r²SCAN gives interstitial B at the Σ9 (221)[1-10] symmetric tilt grain boundary in fluorite CoSi2 (2.36 solute atoms per nm²) (remark: the solute changed the boundary's structure) a nearest-neighbor B-Co distance (shortest) of 1.86 Å, a nearest-neighbor B-Si distance (shortest) of 2.13 Å, a Q_Bader of solute B of -0.50 e and an additional expansion perpendicular to the boundary plane vs. the clean boundary of 0.12 Å.